Simulation summary

BaZn<sub>2</sub>N<sub>2</sub> in I4/mcm, tetragonal by DFT-HSE06 -> theoretical band gap 1.66 eV
YOBr in P4/nmm, tetragonal by DFT-HSE06 -> theoretical band gap 5.60 eV
Ra<sub>2</sub>SrBr<sub>6</sub> in Immm, orthorhombic by r²SCAN+rVV10 -> theoretical band gap 4.74 eV
TlAgSe in P4/nmm, tetragonal by DD-RSH-CAM with spin-orbit coupling -> theoretical band gap 0.78 eV